Computed values

| Formula | Space group | Functional | Remark | Carrier concentration n = p in the undoped material at 300 K [per cm³] | Carrier concentration n = p in the undoped material at 600 K [per cm³] | Carrier concentration n = p in the undoped material at 900 K [per cm³] |
|---|---|---|---|---|---|---|
| Ca4Cu3Zn2P5 | P63/mmc | r²SCAN + SOC | The undoped crystal's own electrons and holes change the coefficient by 10 μV/K or more up to 10¹⁹ per cm³ at 300 K, up to 10¹⁹ at 600 K and up to 10²⁰ at 900 K, and the second set's often at heavier doping and lower temperature too. Those values hang on the gap, and on giving electrons and holes the same relaxation time. r2SCAN usually makes a gap too narrow. HSE06 gives these bands a gap of 0.59 eV | 4.2e+18 | 2.6e+19 | 6.1e+19 |